1. zinc-blende InAs (F-43m), Pb on In's site, charge +1: HSE d(Pb–As) for the 4 closest As atoms 2.71 Å, Pb–As stretching force constant for the 4 nearest As neighbors 5.3 eV/Å²